Computed values

formula	symmetry	case	functional	remark	result
Al0.25Ga0.75N(0001) with an overlayer of Al2O3	-	Al atom (bonded to 4 O at 1.79 to 1.94 Å and 1 Al at 2.46 Å; 1.5 Å from the defect's centre; 2.4 Å into the amorphous Al2O3 from the interface at the Ga face (0001) of Al0.25Ga0.75N) at an O vacancy (charge 0; 2.7 Å into the amorphous Al2O3 from the interface at the Ga face (0001) of Al0.25Ga0.75N) in a stack	PBEsol ΔSCF on HSE06 geometries	atoms' shifts narrowly missed their lab check; one small model of the interface; the glass has partly ordered; atoms move off their sites; the frozen core made Al's shifts 12% off in test molecules; includes this model's interface dipole	ΔBE(Al 2p) vs. the interior average of defect-free Al0.25Ga0.75N -0.08 eV; initial-state contribution to the Al 2p core-level shift relative to the mean line position inside defect-free Al0.25Ga0.75N -0.23 eV; total Al 2p BE shift minus its initial-state part (ref. mean line inside defect-free Al0.25Ga0.75N) 0.15 eV
wurtzite aluminum nitride	No. 186	Be substitutional on Al (Be_Al), charge 0, spin 1/2, about C3v symmetry, nucleus: Al with 4 N at 1.89 to 1.90 Å, 2.83 Å from the atom with the most spin	r2SCAN on HSE06 geometries	the isotropic part lacks core polarization	isotropic ²⁷Al HFCC 6.63 MHz; ²⁷Al anisotropic hyperfine constant b (A∥ = a + 2b) 0.37 MHz
4H-silicon carbide	No. 186	Ag substitutional on Si (Ag_Si), 4H polytype, hexagonal (h) Si site, charge -1, 2 unpaired electrons, no free-carrier scattering, 1e20 defects/cm³, averaged over directions	HSE06 (partly with r2SCAN force constants) + T-matrix and Boltzmann transport	the same calculation in r2SCAN missed its lab check on dopants that give free carriers; the defect's scattering is probably a little low; leaves out scattering by the defect's spin or reorientation; may not be converged in the phonon mesh; rough, as its electronic state depends on the k-points; the force constants are rough	κL at 200 K 171 W/(m·K); κL at 400 K 95.2 W/(m·K); κL at 600 K 71.3 W/(m·K)
single Ni adatom on bare CoSi2(111), ending in a Si-Co-Si trilayer	-	-	transition-state theory on rev-vdW-DF2 with r2SCAN+rVV10's prefactor	the same calculation in r2SCAN+rVV10 missed its lab check on barriers	jump rate per path along the easiest diffusion direction at 25 °C 1.8e-15 s⁻¹; jump rate per path along the easiest diffusion direction at 100 °C 7.1e-10 s⁻¹; jump rate per path along the easiest diffusion direction at 250 °C 0.0017 s⁻¹; jump rate per path along the easiest diffusion direction at 400 °C 5.9 s⁻¹
non-crystalline In–Ga–Zn oxide with [In]:[Ga]:[Zn] = 4:1:1	-	O atom (bonded to 2 In and 1 Ga; 2.75 Å from the defect) at an O vacancy holding one H (charge -1; as H on metal; the missing O was bonded to 4 In; nearest metals In at 1.6 Å, In at 2.0 Å, In at 2.3 Å, In at 2.7 Å and In at 3.8 Å)	LAK on r2SCAN geometries	such values missed their lab check; a learned potential made the glass; it may ionize in a larger cell; metals trap two of the electrons, and in HSE06 such forms are almost never as stable as charge +1	¹⁷O NMR quadrupolar coupling parameter C_Q 5.27 MHz
ScF3(100) surface at its five-coordinated site	-	ligand transfer F* + TiCl4 → Cl* + TiFCl3, which hands Cl to a top Sc atom (originally bonded to 5 F; already with 1 Cl in place of as many F), 1.62 nm² cell	rev-vdW-DF2//r2SCAN+rVV10	not checked against measurements; other bonds change too	reaction energy from the separated reactants to the separated products 0.07 eV
non-crystalline In-Ga oxide of metal composition In:Ga = 1:2	-	O atom (bonded to 3 In and 1 Ga; 3.28 Å from the defect) at an O vacancy (charge 0; the missing O was bonded to 1 In and 2 Ga; nearest metals Ga at 1.5 Å, In at 1.9 Å, Ga at 2.4 Å, In at 3.2 Å and Ga at 3.6 Å)	r2SCAN meta-GGA	not checked against measurements; a learned potential made the glass; with the core hole its sign may differ	initial-state contribution to the O 1s binding energy shift from the average over O atoms in the defect-free film 0.55 eV; initial-state O 1s core-level shift (CLS) from the same atom's binding energy in the pristine structure -0.19 eV
non-crystalline In-Ga oxide of metal composition In:Ga = 2:1	-	O atom (bonded to 2 In and 1 Ga; 3.40 Å from the defect) at an O vacancy holding two H (charge +2; as one H on metal and a hydroxyl; the missing O was bonded to 4 In; nearest metals In at 2.1 Å, In at 2.2 Å, In at 2.5 Å, In at 2.6 Å and Ga at 3.6 Å)	r2SCAN meta-GGA	such values missed their lab check; a learned potential made the glass	¹⁷O NMR quadrupolar coupling parameter C_Q 5.26 MHz; ηQ 0.32
1L H-MoTe2 on polar 1L Ga2S3 (α-In2Se3 type)	-	1×1 on 1×1 cells, the polar layer strained to fit, as the polar layer's dipole switches from away from H-MoTe2 to toward it	rev-vdW-DF2	not checked against measurements; sensitive to the choice of valence shells	energy change ΔE 1.93 meV Å⁻²
clean Si(111)(2×2) with adatoms	-	band of the antisymmetric Si-Cl stretch of Cl bonded to Si (one mode per cell) at the reacting site after the step SiH2Cl2(g) → SiHCl2* + H* (at an adatom and the nearest rest atom (bare Si and bare Si)), 1.5 nm² cell	r2SCAN+rVV10	the product may have lower forms	mean length of the bonds involved in the stretch 2.053 Å; Cartesian IFC between the bonded atoms in the bond direction 14.8 eV/Å²
non-crystalline In-Ga oxide of metal composition In:Ga = 3:1	-	In atom (bonded to 6 O; to 5 O without the defect; 3.23 Å from the defect) at interstitial H (charge -1; as a hydroxyl; nearest metals In at 2.5 Å, In at 2.5 Å, In at 2.6 Å, In at 2.8 Å and In at 3.2 Å)	r2SCAN meta-GGA	such values missed their lab check, which had only other elements; a learned potential made the glass; metals trap two of the electrons, and in HSE06 such forms are almost never as stable as charge +1; includes a lasting rearrangement of the glass	¹¹⁵In quadrupole coupling C_Q (eQV_zz/h) -155 MHz; ηQ 0.65
baddeleyite (zirconium dioxide)	-	Hf–C defect pair (Hf_Zr–C_O), charge +1, spin 1/2, on the O site with 3 Zr at a mean 2.09 Å, about C1 symmetry, nucleus: O with 3 Zr at 2.05 to 2.15 Å, 2.75 Å from the atom with the most spin	r2SCAN on HSE06 geometries	in a test radical the isotropic part was over 25% off the all-electron value	¹⁷O Fermi contact term -9.12 MHz; anisotropic part b of the ¹⁷O hyperfine interaction (A∥ = a_iso + 2b) -4.07 MHz